- iron selenide (FeSe) (P6₃/mmc), +1.5% uniaxial strain along [1-100]: GGA-PBEsol electronic density of states near the Fermi level (within about 0.2 eV) 1.050 states/eV per atom, Fermi velocity averaged over the Fermi surface 2.714 10⁵ m/s, spin polarization near the Fermi level -36.76 %, largest local spin magnetic moment μ_spin 1.778 μ_B, E(ε) − E(0) 1.114 meV per atom, σ (uniaxial, tension positive) 1.575 GPa
- InGaNSb (P3m1): r²SCAN electronic density of states near the Fermi level (within about 0.2 eV) 0.164 states/eV per atom
- Cu₆Pt (R3̄m): GGA-PBEsol electronic density of states near the Fermi level (within about 0.2 eV) 0.327 states/eV per atom
- ReSnS2Te2 (P-6m2): LDA electronic density of states near the Fermi level (within about 0.2 eV) 0.552 states/eV per atom, largest local spin magnetic moment μ_spin 0.000 μ_B